Calculated properties

GGA-PBE gives HZO (No. 115) (+1.6% biaxial strain in the (001) plane, other dimensions held) an energy relative to the unstrained cell of 9.488 meV/atom and a mean in-plane stress, positive in tension of 8.522 GPa.